DFT results

1. ZrSiO₄ glass, one H2 molecule, at one cell's bottleneck, in a ring of 5 Zr, 4 Si and 9 O atoms, centred 2.04 Å from the nearest atom of the undisturbed glass, closest contact H to O 2.17 Å: r2SCAN+rVV10 (remark: a learned potential made the glass) length of the hop over the barrier 5.0 Å, largest net move of an atom of the glass in the hop over the barrier 0.1 Å, barrier of that single hop from its shallower side (at coarser settings) 0.66 eV, barrier of that single hop from its deeper side (at coarser settings) 0.76 eV
2. non-crystalline SiOₓ of composition x = 1.5 (Si₄₄O₆₆ cell), one triplet O2 molecule, at one cell's bottleneck, in a ring of 7 Si and 5 O atoms, centred 2.14 Å from the nearest atom of the undisturbed glass, closest contact O to O 2.55 Å: r2SCAN+rVV10 (remark: the glass is a bond-switching model; the search can miss sites where the gas takes an electron or reacts) length of the hop over the barrier 4.8 Å, largest net move of an atom of the glass in the hop over the barrier 0.1 Å, barrier of that single hop from its shallower side (at coarser settings) 0.73 eV, barrier of that single hop from its deeper side (at coarser settings) 0.75 eV
3. GeS₂ glass, one NH3 molecule, one amorphous cell, at the diffusion path's bottleneck, nearest atom 2.59 Å from its center in the gas-free matrix, minimum penetrant–matrix distance H–S 2.41 Å: r2SCAN+rVV10 (remark: a learned potential made the glass; one of the path's saddles is unconfirmed, so the barrier may be too low; a lower path may be missing) length of the hop over the barrier 3.0 Å, largest net move of an atom of the glass in the hop over the barrier 0.5 Å, barrier of that single hop from its shallower side (at coarser settings) 0.08 eV, barrier of that single hop from its deeper side (at coarser settings) 0.61 eV
4. As₂Se₃ glass, one NO molecule, one amorphous cell, at the diffusion path's bottleneck, nearest atom 1.83 Å from its center in the gas-free matrix, minimum penetrant–matrix distance N–Se 2.56 Å: r2SCAN+rVV10 (remark: a learned potential made the glass; the search can miss sites where the gas takes an electron or reacts; a lower path may be missing) length of the hop over the barrier 5.2 Å, largest net move of an atom of the glass in the hop over the barrier 0.5 Å, barrier of that single hop from its shallower side (at coarser settings) 0.19 eV, barrier of that single hop from its deeper side (at coarser settings) 0.67 eV
5. SiOCN (amorphous, 11 at% H, model formula Si₄₀O₄₀N₁₈C₁₀H₁₄), one triplet O2 molecule, at one cell's bottleneck, in a ring of 12 Si, 5 C, 4 N and 3 O atoms, centred 1.34 Å from the nearest atom of the undisturbed glass, closest contact O to H 2.14 Å: r2SCAN+rVV10 (remark: the glass is a bond-switching model; the search can miss sites where the gas takes an electron or reacts; the barrier is only a lower bound for its path) length of the hop over the barrier 2.6 Å, largest net move of an atom of the glass in the hop over the barrier 1.1 Å, barrier of that single hop from its shallower side (at coarser settings) 0.00 eV, barrier of that single hop from its deeper side (at coarser settings) 0.60 eV